Calculated properties

GGA-PBEsol predicts that Zn₂CaP₂ [No. 164] (-1.5% biaxial strain in the (11-20) plane) has a harmonic average of the effective mass of holes over crystal directions of 0.221 m_e, a ΔE vs. the undeformed cell of 4.611 meV/atom and an average in-plane normal stress (+ tensile, − compressive) of -2.560 GPa.
r²SCAN predicts that ZnMg₃O₄ [No. 221] (+0.75% shear strain between [001] and [110]) (remark: doubtful) has a harmonic average of the effective mass of holes over crystal directions of 0.943 m_e.
r²SCAN predicts that Al₃LuLa₂O₉ [No. 164] has a harmonic average of the effective mass of holes over crystal directions of 0.856 m_e.
GGA-PBE predicts that La4PO4Cl [C2/m] (on the lattice of Y4PO4Cl) (remark: doubtful) has a harmonic average of the effective mass of holes over crystal directions of 0.560 m_e.
GGA-PBE predicts that ZrSiO4 [P321] (on the lattice of GeSiO4) has a harmonic average of the effective mass of holes over crystal directions of 3.967 m_e.
WC gives Al₅As₂Sb₃ [No. 119] a harmonic average of the effective mass of holes over crystal directions of 0.175 m_e.
DFT-LDA gives a free-standing 2D crystal of TlI a harmonic average of the effective mass of holes over crystal directions of 0.253 m_e.
PBE+D3(BJ) gives SrI₂ [No. 225] (+1.5% biaxial strain in the (001) plane) a harmonic average of the effective mass of holes over crystal directions of 0.594 m_e, a ΔE vs. the undeformed cell of 3.254 meV/atom and an average in-plane normal stress (+ tensile, − compressive) of 0.837 GPa.